Computed values

lithium monoarsenide (P21/c, #14); DFT-r2SCAN; mean electron mass 0.58 electron masses
RbKSiS3 (C2/m, #12); DFT-HSE06; computed band gap 3.85 eV
silver selenite (P31m, #157); r²SCAN+rVV10; electron mass in the lightest direction 0.46 mₑ; electron mass in the heaviest direction 4.16 mₑ; density-of-states mass of the electrons 1.41 mₑ; electrons' distance to the next band at their edge 3.48 eV; electrons' least distance to the next band, among the states near their edge 3.11 eV; hole mass in the lightest direction 0.92 mₑ
KSbBr4 (P2/c, #13); r²SCAN+rVV10; energy of formation -1.10 eV per atom
KYNi3As3O (P4/mmm); DFT-r2SCAN; ratio of the middle to the lowest plasma frequency 14.5
LuIrB2 (Pnma, #62); DFT-r2SCAN; density 13.44 g/cm³; energy above competing phases -64 meV/atom; cohesive energy 6.80 eV/atom; states at Fermi level 0.12 per eV per atom
CsCu3S3 (P6322, #182); a learned potential, on a structure that the potential relaxed and DFT didn't; volume by a learned potential, on a structure that it relaxed and DFT didn't 31.13 Å³ per atom; formation energy by a learned potential, on a structure that it relaxed and DFT didn't -0.378 eV per atom; energy above rivals by a learned potential, on a structure that it relaxed and DFT didn't 189 meV per atom
Mg2Ga5 (I4/mmm, #139); DFT-r2SCAN; volume 18.5 Å³ per atom
barium manganese arsenide (I4/mmm, #139); r²SCAN+rVV10; net moment 0.00 μB per atom
D022 tantalum trialuminide (I4/mmm, #139); DFT-r2SCAN; root-mean-square Fermi velocity 3.41 10⁵ m/s
PbFCl-type barium hydride chloride; DFT-HSE06; computed least direct gap 4.46 eV
InSnBr3 (R3c, #161); r²SCAN+rVV10; largest coupling of a longitudinal thickness vibration 4.9 %; largest longitudinal piezoelectric stress coefficient 0.46 C/m²
La2ZnSnO6 (P21/c, #14); DFT-r2SCAN; hole mass in the lightest direction 0.84 mₑ; hole mass in the heaviest direction 4.31 mₑ; density-of-states mass of the holes 2.29 mₑ; holes' distance to the next band at their edge 0.09 eV; holes' least distance to the next band, among the states near their edge 0.00 eV; distance from the holes' edge to the other spin's 0.00 eV
Zn2Sb3I (C2/c, #15); r²SCAN with spin-orbit coupling; band gap with spin-orbit coupling in r2SCAN 1.34 eV
MgZnO2 (Pmc21); a calculation of effective masses (r²SCAN on HSE06's structure, without spin-orbit coupling); hole mass in the lightest direction 1.29 mₑ; hole mass in the heaviest direction 18.86 mₑ; holes' distance to the next band at their edge 0.03 eV; electrons' least distance to the next band, among the states near their edge 3.95 eV; holes' least distance to the next band, among the states near their edge 0.01 eV
LiMgIn2 (I-4m2, #119); DFT-r2SCAN; net moment 0.00 μB per atom